Simulation summary

Sn(NMe2)4 adsorbed on chlorinated monoclinic HfO2(-111), with 2.3 terminal Cl and 6.9 bridging Cl per nm², coverage 0.76 per nm², intact; r²SCAN+rVV10; shortest nonbonded distance from H of the adsorbed species to Cl of the substrate surface: 2.72 Å; largest Sn-N bond length change upon adsorption: -0.014 Å; largest C-N bond length change upon adsorption: -0.010 Å
c-silicon, substitutional Mg atom (MgSi), charge -1, spin 1/2, about C3v symmetry, nucleus: Si with 3 Si at 2.32 to 2.33 Å and 1 Mg at 2.66 Å, with the most spin; PBEsol on HSE06 geometries (remark: the isotropic part lacks core polarization); isotropic HFCC of ²⁹Si: -66.8 MHz; A_dip(²⁹Si) (A∥ = A_iso + 2A_dip): -34.6 MHz
the reaction HMe-amd* → Me-amd* + H* on Ni(111), HMe-amd: N,N'-dimethylacetamidine, Me-amd: N,N'-dimethylacetamidinate; harmonic transition-state theory on RPBE//rev-vdW-DF2; log₁₀(k_−1/s⁻¹), reverse step, per site with θ = 1 for each reacting adsorbate, T = 300 °C: 6.8; common logarithm of the reaction probability per molecule striking the surface from the gas at 300 °C: -8.9
InAl7N8 (space group Cm), Sn on Al's site, an ordered alloy, on the 2a site with 4 N neighbours at a mean 1.91 Å; r²SCAN (remark: this charge state isn't settled); nearest-neighbour Sn–N distance, charge state 0: 2.11 Å; off-center displacement of Sn (charge state 0): 0.14 Å
cubic copper (space group Fm-3m, #225), brittle cleavage parallel to the (210) crystallographic plane, split where the atomic layer spacing is 0.80 Å; r²SCAN; cleavage stress σ at an opening of 1.4 Å (unrelaxed): 15.1 GPa; cleavage stress σ at an opening of 1.9 Å (unrelaxed): 9.35 GPa; cleavage stress σ at an opening of 2.6 Å (unrelaxed): 4.48 GPa; cleavage stress σ at an opening of 3.6 Å (unrelaxed): 1.34 GPa
product complex of the gas-phase protolysis CoCp(CO)2 + CH3OH → Co(CH3O)(CO)2 + CpH, total electron spin 0; ωB97M-V//ωB97X-D3(BJ) (remark: not checked against measurements); enthalpy change from the free reactants at 298 K: 107.1 kJ mol⁻¹
amorphous In-Ga-Zn oxide (In:Ga:Zn = 3:1:1), Zn atom (bonded to 4 O; 2.83 Å from the defect) at an O vacancy holding two H (charge +2; as one H on metal and a hydroxyl; the missing O was bonded to 1 In and 3 Zn; nearest metals In at 2.0 Å, Zn at 2.1 Å, Zn at 2.3 Å, Zn at 2.8 Å and Zn at 3.1 Å); LAK on r²SCAN geometries (remark: such values missed their lab check; a learned potential made the glass); electric quadrupole interaction constant C_Q(⁶⁷Zn): 22.8 MHz
amorphous InGaZnO4, O atom (neighbours Ga at 1.84 Å (which has 4 O), In at 2.11 Å (5 O), In at 2.14 Å (5 O)), defect-free, quenched sample 3, 1 eV broadening, energy scale calibrated to ZnO's measured peak; LAK with a full core hole on r²SCAN geometries (remark: such values missed their lab check; a learned potential made the glass); photon energy at which the O K-edge absorption cross section first reaches 0.25 Mb: 531.45 eV; O K-edge XAS centroid (528–548 eV): 538.52 eV; X-ray absorption peak energy Ep (O K edge, 1st of 3 peaks): 533.0 eV; energy position of oxygen K-edge XANES peak 2 of 3: 537.2 eV; energy position of peak 3 of 3 in the O K-edge absorption spectrum: 543.8 eV
polar orthorhombic (Pca21) ZrO2 with Zn on 3.12% of the cation sites and W on 3.12% of the cation sites, stress-free, one quasi-random Zr30ZnWO64 cell; LDA (remark: not checked against measurements); mean optical dielectric constant: 5.58
amorphous SiO2 with a surface OH density of 4.1 nm⁻², C atom (in C7H8OSi; bonded to H and 2 C; one of 5 alike) of the adsorbed product of the step O-H* + O-SiPh(OMe)2* → (O)2SiPh(OMe)* + MeOH (earlier: SiPh(OMe)3 binds at O-H and loses OMe as MeOH), coverage 0.69 × 10¹⁴ cm⁻²; HSE06 ΔSCF on r²SCAN+rVV10 geometries (remark: its lab check passed, but had no case like this; one small patch, and a learned potential made the glass; the surface is metastable, as it has a lower form; the product may have lower forms); C 1s XPS binding energy referred to the vacuum level of the surface before adsorption and calibrated to a single measured peak: 290.38 eV
SiH3 on Cl/Rh(111) at an Cl precoverage of 6.0 atoms/nm², A = 1.01 nm²; RPBE//rev-vdW-DF2 (remark: the same calculation in rev-vdW-DF2 missed its lab check on clean surfaces; a bond is so stretched that an adsorbate may be little more than its pieces; an adsorbed state may be short-lived); formation energy ΔEf with respect to gaseous SiH4 and H2: -0.95 eV
atomic hydrogen adsorbed on the Si-terminated (112) surface of tetragonal MoSi2 with 9.7 preadsorbed silicon atoms per nm², A = 1.24 nm²; rev-vdW-DF2 (remark: this method missed its lab check on clean surfaces; the surface itself rearranges; the layer has a lower arrangement that the search missed); formation energy referenced to gas-phase H2: -0.49 eV; ΔE_ads relative to the clean surface (positive = weaker adsorption): 0.03 eV
twin boundary on (121) in the C54 phase of TiSi2, a, b, c in order of increasing length; RPBE (remark: not checked against measurements); grain boundary energy per unit area: 1.129 J m-2
bond-breaking step that turns adsorbed CH3 into adsorbed CH2 plus hydrogen adatom on Al/Co-terminated CoAl(110); optB88-vdW//rev-vdW-DF2 (remark: not checked against measurements); reaction energy at infinite separation of the adsorbed species: -0.01 eV
a free-standing (001) film of 6 cation layers cut from monoclinic (P21/c) Hf0.5Zr0.5O2, Hf and Zr in alternate planes, with 2 NH3 taken up on each face per 27 Å² cell; one-shot HSE06 on r²SCAN+rVV10 orbitals and geometries (remark: not checked against measurements; sensitive to the arrangement of H); change in ionization potential relative to the bare film (from the bulk VBM, averaged over both surfaces): -3.07 eV
Sb in place of one W atom in the top plane of the W(110) surface; RPBE on rescaled rev-vdW-DF2 geometries (remark: the same calculation in rev-vdW-DF2 missed its lab check on pure metals); substitution energy of Sb for W (Sb referenced to gas-phase SbH3 minus 3/2 H2, W to solid W): -2.30 eV; seg. energy (ref. like site at depth 4.4 Å, negative favors this site): -3.50 eV
β-Si3N4 (space group P63/m), Ge on N's site, charge +2, spin 1/2, on the N site with 3 Si at a mean 1.73 Å, about C1 symmetry, nucleus: Si with 3 N at 1.68 to 1.70 Å and 1 Ge at 2.35 Å, 2.35 Å from the atom with the most spin; PBEsol on HSE06 geometries (remark: this charge is never the stable one; the isotropic part lacks core polarization); isotropic HFCC of ²⁹Si: -65.1 MHz; A_dip(²⁹Si) (A∥ = A_iso + 2A_dip): -14.9 MHz
gas-phase negative ion formation via e⁻ + TaClBr3 → TaClBr2 + Br⁻; ωB97M-V//ωB97X-D3(BJ) (remark: not checked against measurements; a ground state's spin is unsure); thermodynamic threshold (T = 0 K): 0.47 eV
pristine Mo(110) surface, reaction SiH4 → SiH3* + H* (dissociative adsorption), surface supercell of 1.12 nm²; r²SCAN+rVV10; transition-state interatomic distance of the Si–H bond broken in the reaction: 1.85 Å; lower limit of the transition-state imaginary frequency: 203 cm-1
aluminum-doped Hf0.5Zr0.5O2 in the polar Pca2_1 phase, Al on 6.25% of cation sites with compensating V_O on 1.56% of O sites, coherent with the (111) plane of the polar phase at 0% biaxial strain, in its own most stable orientation, one SQS supercell (Hf15Zr15Al2O63); HSE06 on r²SCAN+rVV10 geometries (remark: not checked against measurements); energy relative to the polar orthorhombic Pca2_1 film: 0.0 meV per formula unit
the gas-phase dissociative ionization e⁻ + SnFI3 → SnI3 + F⁺ + 2 e⁻; B2GP-PLYP-D3(BJ)//ωB97X-D3(BJ) (remark: not checked against measurements); thermodynamic threshold (T = 0 K): 21.75 eV
the aqueous cleavage of the Si-Si bond of Si(SiH3)2(OH)-SiH3 (a cluster model of silicon) by water (helped by HF), 3 further explicit waters, etchant at 1 mol/L, associative path; LC-ωPBE-D3(BJ)/SMD//B3LYP-D4 (remark: this method missed its lab check; the change with temperature is unreliable); decadic logarithm of the Eyring–Polanyi rate per bond in s⁻¹ at 80 °C with etchant at 1 mol dm⁻³: -9.6
hexagonal molybdenum monocarbide (space group P-6m2, #187), Al impurity, Δμi ≤ 0 and vacancy E_f ≥ 0 as the only bounds on the rich limits, no limits from other compounds; r²SCAN (remark: this method missed its lab check; this route is in doubt); activation energy for C-vacancy-mediated diffusion at equilibrium under Mo-rich conditions, referenced to the most stable site: 5.95 eV; equilibrium activation energy Q for diffusion via C vacancies in the C-rich limit, measured from its lowest-energy site: 7.23 eV
monoclinic ordered Sc0.125Al0.875N (space group Cm, #8), Mo substitutional on Al (MoAl), ordered alloy, Wyckoff position 2a, coordinated by 4 N at an average distance of 1.91 Å; DD-RSH-CAM; most positive stable charge: 3 e